Calculated properties

PBE0-D3(BJ)//ωB97X-D3(BJ) run on gaseous SnI⁻, triplet, anion of: tin monoiodide (remark: the singlet is spin-contaminated, so the true gap is probably about twice this) finished: electronic energy of the singlet relative to the triplet = 0.23 eV
r2SCAN-D4//ωB97X-D3(BJ) run on gaseous RhS⁻, triplet, anion of: rhodium monosulfide (remark: the singlet is spin-contaminated, so the true gap is probably about twice this) finished: electronic energy of the singlet relative to the triplet = 0.25 eV
ωB97M-V//ωB97X-D3(BJ) run on gaseous VO(OH)2⁻, triplet, anion of: dihydroxooxovanadium (remark: the singlet is spin-contaminated, so the true gap may differ much) finished: electronic energy of the singlet relative to the triplet = 0.15 eV
ωB97M-V//ωB97X-D3(BJ) run on gaseous Bi(NH2), name: amidobismuth (remark: the singlet is spin-contaminated, so the true gap is probably about twice this) finished: electronic energy of the singlet relative to the triplet = 0.17 eV
B2GP-PLYP-D3(BJ)//ωB97X-D3(BJ) run on gaseous Ni(OH)(acac), name: (acetylacetonato)(hydroxo)nickel (remark: the singlet is spin-contaminated, so the true gap may differ much) finished: electronic energy of the singlet relative to the triplet = 0.50 eV
B2GP-PLYP-D3(BJ)//ωB97X-D3(BJ) run on gaseous IrHCl2, name: dichlorohydridoiridium (remark: the singlet is spin-contaminated, so the true gap is probably about twice this) finished: electronic energy of the singlet relative to the triplet = 0.27 eV
ωB97M-V//ωB97X-D3(BJ) run on gaseous ZrCp⁻, triplet, anion of: (cyclopentadienyl)zirconium (remark: the singlet is spin-contaminated, so the true gap is probably about twice this; spin-contaminated) finished: electronic energy of the singlet relative to the triplet = 0.30 eV
ωB97M-V//ωB97X-D3(BJ) run on gaseous HO2⁺, triplet, cation of: hydroperoxyl radical (remark: the singlet is spin-contaminated, so the true gap may differ much) finished: electronic energy of the singlet relative to the triplet = 0.27 eV